r2SCAN+rVV10 gives the band of the wag of CH2 bonded to C and N (mixed with the umbrella of CH3 bonded to C; 2 modes per cell) at the reacting site before the step O-H* + (O)2Hf(NEtMe)2* → (O)3Hf(NEtMe)* + HNEtMe (earlier: Hf(NEtMe)4 binds at O-H and loses NEtMe as HNEtMe, then the grafted group loses NEtMe as HNEtMe to another O-H) on a-SiO2 surface at a coverage of 4.1 OH/nm² (1.5 nm² per periodic cell) (remark: one small patch, and a learned potential made the glass) a relative weight of the specified vibration in the band of 55 %.
r2SCAN+rVV10 gives the band of the torsion of OH bonded to Hf (one mode per cell) at the reacting site before the step O-H* + ZrCl4 → O-ZrCl3* + HCl on HfO2(-111) (monoclinic, hydroxylated, terminal OH 2.3/nm², bridging OH 2.3/nm²) (1.3 nm² per periodic cell) a relative weight of the specified vibration in the band of 61 %.